r²SCAN predicts that monoclinic ReN2 (rhenium dinitride) (#14) has a density of 13.25 g/cm³, an energy above competing phases of 89 meV/atom and a cohesive energy of 5.67 eV/atom. r²SCAN predicts that rhombohedral Rh4O3 (rhodium oxide) (#166) has a density of 9.11 g/cm³, an energy above competing phases of 169 meV/atom, a cohesive energy of 4.80 eV/atom and a states at Fermi level of 0.43 per eV per atom. r2SCAN+rVV10 gives tetragonal Au2UTe6 (gold uranium telluride) (#139) a density of 9.42 g/cm³, an energy above competing phases of 135 meV/atom, a cohesive energy of 3.45 eV/atom and a states at Fermi level of 0.54 per eV per atom. r²SCAN predicts that trigonal CsNa2Sc2TiSe6 (#164) has a density of 4.49 g/cm³, an energy above competing phases of 44 meV/atom, a cohesive energy of 4.24 eV/atom and a states at Fermi level of 0.12 per eV per atom. r2SCAN+U predicts that rhombohedral La8Ti5Tc3O28 (lanthanum titanium technetium oxide) (#166) has a density of 6.04 g/cm³ and an energy above competing phases of 35 meV/atom. r2SCAN+rVV10 predicts that BaNb2Co2As4 (Pmna) has a density of 6.20 g/cm³, an energy above competing phases of 94 meV/atom, a cohesive energy of 4.85 eV/atom and a states at Fermi level of 0.31 per eV per atom. r2SCAN+U predicts that monoclinic SrMnGa2O6 (strontium manganese gallium oxide) (#14) has a density of 5.70 g/cm³ and an energy above competing phases of 75 meV/atom. r²SCAN gives monoclinic Sc2NbO5 (scandium niobium oxide) (#14) a density of 4.68 g/cm³, an energy above competing phases of 71 meV/atom and a cohesive energy of 7.00 eV/atom. r²SCAN gives orthorhombic Nb7B2 (niobium boride) (#51) a density of 8.21 g/cm³, an energy above competing phases of 26 meV/atom, a cohesive energy of 6.75 eV/atom and a states at Fermi level of 0.69 per eV per atom. r2SCAN+U predicts that orthorhombic PrCuO3 (praseodymium copper oxide) (#62) has a density of 6.69 g/cm³ and an energy above competing phases of 48 meV/atom. r2SCAN+rVV10 predicts that orthorhombic Zr2PON (#59) has a density of 5.61 g/cm³, an energy above competing phases of 11 meV/atom and a cohesive energy of 6.91 eV/atom. r²SCAN predicts that orthorhombic CrIrSi2 (chromium iridium silicide) (#62) has a density of 8.75 g/cm³, an energy above competing phases of 153 meV/atom, a cohesive energy of 5.38 eV/atom and a states at Fermi level of 0.25 per eV per atom.